Computed values

Calculations on monoclinic Hf₀.₅Zr₀.₅O₂ (P21/c) (coherent with the (011) plane of the polar phase at 0% biaxial strain, in its own most stable orientation, one SQS supercell (Hf₁₆Zr₁₆O₆₄)) with r2SCAN+rVV10 yield a ⟨Z*⟩ of Hf of 5.23 e, a ⟨Z*⟩ of Zr of 5.29 e and a ⟨Z*⟩ of O of -2.63 e.